DFT results

DFT (PBEsol) gives Ta2W3V4 [P-3m1, trigonal] a ΔE_f of 0.0 eV atom⁻¹. MS1 predicts that Sc3Zn2Ga [P-3m1, trigonal] has a ΔE_f of -0.5 eV atom⁻¹.